Calculated properties

When SiF₄ [Pbcn, No. 60] is calculated with diffusion Monte Carlo on cohesion (with LDA's fixed nodes), the DMC atomization energy per atom is 5.07 eV/atom. We ran r2SCANh on layered MoLiO₂ [R3̄m, No. 166] and found that its calculated energy gap is 0.00 eV. We ran r2SCAN on RuSi₃ [I4/mmm, No. 139] and found that its V/N is 16.5 A^3/atom. We ran r2SCAN on TiAl₃O₅N [P1, No. 1] and found that its B0 is 243 GPa. When SrMo2SnAs6 [P-1] is calculated with r2SCAN, the V/N is 21.7 A^3/atom. We ran r2SCAN on a (0001)-oriented Ni₂Y surface [P6₃/mmc, No. 194] (no spin) (remark: perhaps lowered by a distortion) and found that its E_surf is 1.50 J m-2. When Ni₂La₂Se₅ [P2₁/m, No. 11] is calculated with r2SCAN+rVV10, the enthalpy of formation is -1.40 eV/atom. When NiPbO₃ [R3̄, No. 148] is calculated with r2SCAN+U, the crystallographic density Dx is 8.68 g/cc and the ΔE vs. competing phases is 44 meV atom⁻¹. When GaGe₃Sb [Imma, No. 74] is calculated with r2SCAN+rVV10, the magnetic moment per atom is 0.00 μB/atom. We ran r2SCAN+rVV10 on MoNbCo₂S₆ [P1, No. 1] (remark: the magnetic order is undecided) and found that its magnetic moment per atom is 0.00 μB/atom. We ran r2SCAN on LuVGe [I4/mmm] and found that its modulus of elasticity in shear is 65 GPa and its Young's modulus is 159 GPa. We ran r2SCAN on a (112̄0)-oriented Pd₃NiS surface [R3̄c, No. 167] (no spin) (remark: perhaps lowered by a distortion) and found that its E_surf is 1.18 J m-2.